Simulation summary

MoFe3 [Pmmn] was studied in PBEsol, where its reflectance at 589 nm equals 66.93 %, its refractive index at 589 nm equals 4.415, its extinction coefficient at 589 nm equals 4.907, its refractive index at 193 nm equals 0.805 and its extinction coefficient at 193 nm equals 2.546. Within PBEsol, PbNiBiF [P4/nmm] is found to have a reflectance at 589 nm of 49.28 %, a refractive index at 589 nm of 2.830, an extinction coefficient at 589 nm of 2.766, a refractive index at 193 nm of 1.010 and an extinction coefficient at 193 nm of 1.915.